Experimentally, WSi2 (I4/mmm) has a density of 9.8 g/cm³.
Task: estimate the DFT-PBEsol result for WSi2 (tungsten silicide) (#21).
Answer: ρ 9.95 g/cm3, energy above the convex hull of competing phases 20 meV atom⁻¹ and electronic density of states at the Fermi level N(E_F) 0.06 per eV per atom

Q: What does DFT (r2SCAN) give for NiGa12O19 (P1) (remark: the magnetic order is undecided)?
A: The magnetization M is 0.06 Bohr magnetons per atom.

Task: estimate the r2SCAN+rVV10 result for Li13Mg3Pd5Ge5Te3 (R3m).
Answer: minimum ħω_p over polarizations 0.10 eV, ratio of the two largest principal plasma energies (smaller/larger) 1, solar absorptivity of a planar surface 45 %, daylight transmittance at a film thickness of 10 nm 84 %, −ε′/ε″ (633 nm) 0.80 and 633 nm reflectivity 43 %

Q: What does r2SCAN+U give for Cu3Ti3O8 (copper titanium oxide) (#12)?
A: The calculated direct band gap is 1.54 eV.

Task: estimate the DFT (r2SCAN) result for Ba3Ga2Ge4 (P-62m).
Answer: bulk modulus 46 GPa

Q: What does r2SCAN+rVV10 give for As3STh2 (#51)?
A: The spectral bandwidth of optical hyperbolicity is 1.25 eV, the chroma C* is 8, the L* is 66, the CIELAB red–green component is 2, the b* is -7 and the minimum ħω_p over polarizations is 1.16 eV.

Q: What does DFT (r2SCAN) give for Mg2Ta2V2O9 (magnesium tantalum vanadium oxide) (#165)?
A: The ρ is 6.69 g/cm3, the energy above the convex hull of competing phases is 57 meV atom⁻¹ and the cohesive energy E_c is 6.44 eV/atom.

Q: What does r2SCAN+rVV10 give for AuP3Si2 (#9)?
A: The average volume per atom is 18.9 Å3/atom.

Task: estimate the hybrid DFT (HSE06) result for BIn3O6 (#176).
Answer: average volume per atom 12.8 Å3/atom

Task: estimate the DFT (r2SCAN) result for MgGaAlO4 (magnesium gallium aluminum oxide) (#74) (temperature: 300).
Answer: lattice thermal conductivity along the most conductive direction at 300 K (BTE, r2SCAN) 41.66 W/m·K, average lattice thermal conductivity κ_L at 300 K without isotope scattering (Boltzmann transport equation, r2SCAN) 41.16 W/m·K, four-phonon (4ph) share of scattering among the phonons responsible for heat transport at 300 K from the Peierls–Boltzmann equation in r2SCAN 2.3 %, phonon MFP at 50% of cumulative κ_L at 300 K from the Boltzmann transport equation with r2SCAN 123.5 nm, lattice contribution to the thermal conductivity along a at 300 K (Boltzmann transport, r2SCAN functional) 38.26 W/m·K and lattice contribution to the thermal conductivity along b at 300 K (Boltzmann transport, r2SCAN meta-GGA) 40.93 W/m·K

Q: What does DFT (r2SCAN) give for LaLu2ScTe6 (Cmc21)?
A: The magnetization M is 0.00 Bohr magnetons per atom.

Task: estimate the r2SCAN+rVV10 result for LiHoS2 (lithium holmium sulfide) (#113).
Answer: average volume per atom 20.7 Å3/atom